Simulation summary

Crystal & System & Theory & Remark & Shorter reacting H-O distance at the transition state [Å] & Longer of the two H-O distances involved in the reaction at the transition state [Å] & Shorter reacting Hf-O distance at the transition state [Å] & Longer of the two Hf-O distances involved in the reaction at the transition state [Å] \\
\hline
amorphous SiO2 film surface with an areal OH density of 4.1/nm² & reaction O-H* + HfCp(OMe)3 → O-Hf(C5H5)(OMe)2* + MeOH (HfCp(OMe)3 = (cyclopentadienyl)trimethoxohafnium) at a full inhibitor layer of acetic acid (bound by AcOH + OH* → C2H3O2* + H2O; 3.4 per nm²), 1.45 nm² cell & r²SCAN+rVV10 & one patch of a glass that a learned potential made; the slab has a lower form & 1.09 & 1.35 & 2.19 & 2.86 \\